First-principles data

compound, space group, case, method, result
orthorhombic BaNi2Al3, Cmcm, (1 1 0) face, DFT (r2SCAN), r²SCAN ΔE_ads(F) -2.295 eV
trigonal Bi4As2Se3, P-3m1, -, HSE06+D3, formation energy per atom -0.22 eV/atom